Computed values

r²SCAN predicts that NaCuGa$_{2}$Se$_{4}$ (I$\bar{4}$, tetragonal) has a nearest-neighbour bond length d(Ga–Se) of 2.42 Å, a nearest-neighbour bond length d(Cu–Se) of 2.47 Å and a nearest-neighbour bond length d(Na–Se) of 2.73 Å.
r²SCAN gives Sc$_{2}$Zn$_{2}$Ga (Cmmm, orthorhombic) a shortest Zn–Zn bond length of 2.47 Å, a nearest-neighbour bond length d(Zn–Ga) of 2.66 Å and a nearest-neighbour bond length d(Sc–Zn) of 2.87 Å.
r2SCAN+rVV10 predicts that (CH$_{3}$NH$_{3}$)$_{2}$NaRuBr$_{6}$ (C2/m, monoclinic) has a nearest-neighbour bond length d(N–H) of 1.02 Å, a nearest-neighbour bond length d(C–H) of 1.09 Å, a nearest-neighbour bond length d(Ru–Br) of 2.52 Å and a nearest-neighbour bond length d(Na–Br) of 2.92 Å.
r²SCAN gives Eu(OH)F (C2/m, monoclinic) a nearest-neighbour bond length d(O–H) of 0.96 Å, a nearest-neighbour bond length d(Eu–O) of 2.41 Å and a nearest-neighbour bond length d(Eu–F) of 2.45 Å.
r2SCAN+rVV10 gives CsUSe$_{2}$ (P6$_{3}$/mmc, hexagonal) a nearest-neighbour bond length d(U–Se) of 2.96 Å and a nearest-neighbour bond length d(Cs–Se) of 3.58 Å.
r²SCAN gives BaZn$_{2}$AlGe (I4mm, tetragonal) a nearest-neighbour bond length d(Al–Ge) of 2.63 Å, a nearest-neighbour bond length d(Zn–Al) of 2.64 Å and a nearest-neighbour bond length d(Ba–Ge) of 3.43 Å.
r2SCAN+U gives Rb2FeSbF6 (I4/mmm) a nearest-neighbour bond length d(Fe–F) of 1.95 Å, a nearest-neighbour bond length d(Sb–F) of 2.18 Å and a nearest-neighbour bond length d(Rb–F) of 3.09 Å.
r²SCAN gives Au$_{3}$Sb$_{2}$ (Ibam, orthorhombic) a nearest-neighbour bond length d(Au–Sb) of 2.72 Å and a shortest Au–Au bond length of 2.89 Å.
r2SCAN+U+rVV10 predicts that Co$_{2}$MnO$_{6}$ (Cmce, orthorhombic) has a nearest-neighbour bond length d(Co–O) of 1.87 Å and a nearest-neighbour bond length d(Mn–O) of 1.89 Å.
r2SCAN+rVV10 predicts that K3NpZr2Te6 (P-1) has a nearest-neighbour bond length d(Zr–Te) of 2.92 Å, a nearest-neighbour bond length d(Np–Te) of 3.11 Å and a nearest-neighbour bond length d(K–Te) of 3.39 Å.
r²SCAN gives TcSi (P213) a nearest-neighbour bond length d(Tc–Si) of 2.38 Å.
r2SCAN+U+rVV10 predicts that TlCuSbBr$_{6}$ (C2, monoclinic) has a nearest-neighbour bond length d(Cu–Br) of 2.44 Å, a nearest-neighbour bond length d(Sb–Br) of 2.68 Å and a nearest-neighbour bond length d(Tl–Br) of 3.18 Å.
r²SCAN predicts that Cr$_{4}$Zn$_{2}$CN (P$\bar{3}$m1, trigonal) has a nearest-neighbour bond length d(Cr–C) of 1.97 Å, a nearest-neighbour bond length d(Cr–N) of 2.02 Å and a nearest-neighbour bond length d(Cr–Zn) of 2.70 Å.
r2SCAN+rVV10 predicts that PbN2Cl2 (C2/m, no. 12) has a shortest N–N bond length of 1.09 Å and a nearest-neighbour bond length d(Pb–Cl) of 2.90 Å.
r2SCAN+rVV10 gives La$_{3}$NSe$_{3}$ (Pnma, orthorhombic) a nearest-neighbour bond length d(La–N) of 2.32 Å and a nearest-neighbour bond length d(La–Se) of 2.99 Å.
r²SCAN gives Er3CoGaS7 (P63) a nearest-neighbour bond length d(Ga–S) of 2.24 Å, a nearest-neighbour bond length d(Co–S) of 2.43 Å and a nearest-neighbour bond length d(Er–S) of 2.71 Å.
r2SCAN+U+rVV10 predicts that K$_{2}$Fe$_{2}$Br$_{7}$ (P$\bar{1}$, triclinic) has a nearest-neighbour bond length d(Fe–Br) of 2.34 Å and a nearest-neighbour bond length d(K–Br) of 3.22 Å.
r2SCAN+rVV10 predicts that RaHI (P4/nmm) has a nearest-neighbour bond length d(Ra–H) of 2.80 Å and a nearest-neighbour bond length d(H–I) of 3.61 Å.
r²SCAN gives La3CoAg (Pnma) a nearest-neighbour bond length d(La–Co) of 2.29 Å and a nearest-neighbour bond length d(La–Ag) of 3.28 Å.
r²SCAN predicts that Ba$_{5}$InSi$_{2}$ (I4/mcm, tetragonal) has a shortest Si–Si bond length of 2.46 Å, a nearest-neighbour bond length d(Ba–Si) of 3.43 Å and a nearest-neighbour bond length d(Ba–In) of 3.77 Å.
r2SCAN+U predicts that GdPuO4 (I41/amd) has a nearest-neighbour bond length d(Pu–O) of 2.27 Å and a nearest-neighbour bond length d(Gd–O) of 2.37 Å.
r2SCAN+rVV10 predicts that Ba$_{10}$Bi$_{4}$O$_{3}$ (I4/mmm, tetragonal) has a nearest-neighbour bond length d(Ba–O) of 2.69 Å and a nearest-neighbour bond length d(Ba–Bi) of 3.54 Å.
r²SCAN gives Sr2Ca6P (Fm-3m) a nearest-neighbour bond length d(Ca–P) of 2.88 Å and a nearest-neighbour bond length d(Sr–Ca) of 4.05 Å.
r²SCAN predicts that Pt$_{4}$Cu$_{3}$Ge (I4/mmm, tetragonal) has a nearest-neighbour bond length d(Pt–Cu) of 2.62 Å and a nearest-neighbour bond length d(Pt–Ge) of 2.62 Å.